First-principles data

[HSE06 hybrid DFT] α-GaN, complex of a native nitrogen interstitial and scandium replacing gallium, charge 0, spin 1/2, about C1 symmetry, nucleus: Ga with 4 N at 1.92 to 1.94 Å, 2.75 Å from the atom with the most spin (remark: the isotropic part lacks core polarization): principal value of A(⁶⁹Ga) closest to zero = 145 MHz, ⁶⁹Ga principal hyperfine coupling constant (second largest in magnitude) = 147 MHz, ⁶⁹Ga A-tensor eigenvalue of largest magnitude = 200 MHz